HSE06 predicts that dolomite-type CaSn(BO3)2 has a formation energy from the elements of -2.50 eV/atom.